DFT results

PBEsol on r2SCAN+rVV10 geometries predicts that an isolated slab with 6 metal-atom layers built from bulk P42/nmc Hf0.5Zr0.5O2 in the (110) orientation (indexed on a 3.6 × 3.6 × 5.2 Å cell, Hf and Zr in alternate planes, 2×1 cell, bare, held to its symmetry) (remark: not checked against measurements) has an energy of the crystal that it was cut from relative to the bulk monoclinic (P21/c) phase of 106.6 meV per cation.
LDA on r2SCAN+rVV10 geometries gives a free-standing (112) film of 6 cation layers cut from tetragonal (P42/nmc) HfO2 (indexed on a 3.6 × 3.6 × 5.2 Å cell, bare, held to its symmetry) (remark: not checked against measurements) an energy of the crystal that it was cut from relative to the bulk monoclinic (P21/c) phase of 114.6 meV per cation.
HSE06 on r2SCAN+rVV10 geometries gives a substrate-free ZrO2 film 5 cation layers thick, cut parallel to the (100) plane of the antipolar Pbca crystal (Miller indices referred to a 10.1 × 5.3 × 5.1 Å cell, clean surface) (remark: not checked against measurements) an energy of the crystal that it was cut from relative to the bulk monoclinic (P21/c) phase of 55.1 meV per cation.